When the homogeneous gas-phase silylation step NbBr5 + SiH2Cl2 → Nb(SiHCl2)Br4 + HBr is calculated with ωB97X-D3(BJ), the Nb–Br bond distance (reacting bond, first reactant) is 2.45 Å, the Nb–Br Mayer bond order in the first reactant (reacting bond) is 1.16, the Nb Hirshfeld charge (first reactant) is 0.61 e, the r(H-Si) for the reacting bond of reactant 2 is 1.47 Å and the Mayer bond order (MBO) of the reactive H–Si bond in the second reactant is 0.94. We ran ωB97X-D3(BJ) on NbBr5 + Al(N(CH3)2)3 → Nb(N(CH3)2)Br4 + Al(N(CH3)2)2Br (ligand exchange, gas phase) and found that its Nb–Br bond distance (reacting bond, first reactant) is 2.45 Å, its Nb–Br Mayer bond order in the first reactant (reacting bond) is 1.16, its Nb Hirshfeld charge (first reactant) is 0.61 e, its r(Al-N) for the reacting bond of reactant 2 is 1.78 Å, its Mayer bond order (MBO) of the reactive Al–N bond in the second reactant is 1.11 and its q(Al) (Hirshfeld, second reactant) is 0.58 e.